Simulation summary

Task: estimate the HSE result for monoclinic Pb₆S₂SeTe₃ in C2/m (under biaxial strain of +0.75% in the (001) plane).
Answer: computed band gap 1.07 eV

Task: estimate the GGA-PBEsol result for tetragonal ZrIr₂Au intermetallic in P4/mmm.
Answer: formation energy -0.59 eV per atom

Task: estimate the MACE-MPA-0 (machine-learned potential) result for tetragonal scandium chromium oxide ScCrO₄ in I4₁/amd (initial space group I41/amd).
Answer: elastic constant C11 102.4 GPa, elastic constant C12 181.2 GPa, elastic constant C13 98.26 GPa, elastic constant C33 281.7 GPa and elastic constant C44 6.22 GPa

Task: estimate the HSE result for trigonal Cd₂Al₃ intermetallic in P3̄m1.
Answer: volume 21.8 Å³ per atom

Q: What does GGA-PBEsol give for rhombohedral rubidium lithium yttrium chloride RbLi₂YCl₆ in R3̄ (same cell size and shape as RbLi₂BiCl₆)?
A: The elastic constant C33 is 21.36 GPa, the elastic constant C44 is 4.94 GPa, the Poisson's ratio (Hill average) is 0.271, the longitudinal speed of sound in a polycrystal is 3.213 km/s, the transverse speed of sound in a polycrystal is 1.801 km/s and the elastic Debye temperature is 193.7 K.

Task: estimate the SevenNet-l3i5 (machine-learned potential) result for tetragonal NbCrIr₆ intermetallic in P4/mmm.
Answer: lowest optical phonon at the zone centre (negative if imaginary) 79.94 cm⁻¹

Task: estimate the rVV10 result for cubic iridium germanide Ir₇Ge in Fm3̄m.
Answer: density of states within about 0.2 eV of the Fermi level 0.776 states/eV per atom

Q: What does OFR2 give for hexagonal ZrCu₂Pb intermetallic in P6₃/mmc?
A: The density of states within about 0.2 eV of the Fermi level is 0.262 states/eV per atom.

Q: What does PBEsol+D3 give for triclinic BaSi₇P₁₀ in P1?
A: The mean electron effective mass is 0.33 electron masses.

Q: What does HSE give for tetragonal In₂MgGeN₄ in I4̄2m?
A: The computed smallest direct gap is 2.021 eV and the hole mass (harmonic mean over directions) is 0.405 m_e.

Q: What does PBE0 give for monoclinic Pb₂Sn₂SeTe₃ in C2/m?
A: The computed smallest direct gap is 0.700 eV.

Q: What does PET-MAD-S 1.6 (machine-learned potential) give for tetragonal Ta₂Nb₅ intermetallic in I4/mmm (under biaxial strain of +2% in the (001) plane)?
A: The energy relative to the unstrained cell is 4.918 meV/atom and the mean in-plane stress, positive in tension is 2.240 GPa.

Task: estimate the r²SCAN result for tetragonal cesium tantalum niobium nitride Cs₄TaNb₃N₈ in P4̄.
Answer: formation energy -1.09 eV per atom

Task: estimate the GGA-PBEsol result for BaMgAgGa in R3m (+3.6% uniaxial strain along [0001]).
Answer: volume 28.1 Å³ per atom

Task: estimate the HSE result for Sn3Zn2Te5 in R-3m (at 6 GPa).
Answer: density of states within about 0.2 eV of the Fermi level 0.135 states/eV per atom

Task: estimate the GGA-PBEsol result for an atomically thin sheet of GeSb₂Te₄ (ε = +2% along the shortest lattice translation, zero transverse strain) (remark: doubtful: the gap is so narrow that the bands may be inverted).
Answer: mean electron effective mass 0.10 electron masses